First-principles data

Calculations on YMn2PN [Cmcm] with r²SCAN yield a spin polarisation of the current, negative for the minority spin of 0.0 %, a lowest plasma frequency of any direction of 1.37 eV, a highest plasma frequency of any direction of 2.55 eV, a resistivity times mean free path of 26.5 10⁻¹⁶ Ω m², a resistivity times mean free path, along the best axis of 20.1 10⁻¹⁶ Ω m² and a resistivity times mean free path, along the worst axis of 70.8 10⁻¹⁶ Ω m².

With r²SCAN, we obtain for WIr$_2$ [Immm] a volume of 14.7 Å³/atom.